With HSE06@PBE, we obtain for Ba₂ZrPbO₆ (P4/mmm, no. 123) a calculated minimum direct band gap of 2.252 eV.
With GLLB-SC, we obtain for SnPt₂S₆ (P3̄1m, no. 162) (+2% (0001) biaxial strain) a calculated minimum direct band gap of 1.070 eV.
With DFT-PBE, we obtain for Hf₂ZrGeO₈ (P4̄m2, no. 115) (under 1.5 GPa pressure) a calculated minimum direct band gap of 1.072 eV.
With PBE+D3(BJ), we obtain for Al₂PAs (R3m, no. 160) a calculated minimum direct band gap of 2.272 eV.
With HSE06@PBE, we obtain for Cd₂Zn₂S₃Se (P3m1, no. 156) (+3% (0001) biaxial strain) a calculated minimum direct band gap of 1.808 eV.
Calculations on GaAlN2 (P3m1) with GLLB-SC yield a calculated minimum direct band gap of 4.446 eV.
Calculations on Tl₃SbTe₃ (R3m, no. 160) with DFT-PBE yield a calculated minimum direct band gap of 0.668 eV.
Calculations on SrCaPI (Pmm2) (at 4.5 GPa) with rSCAN yield a calculated minimum direct band gap of 1.456 eV.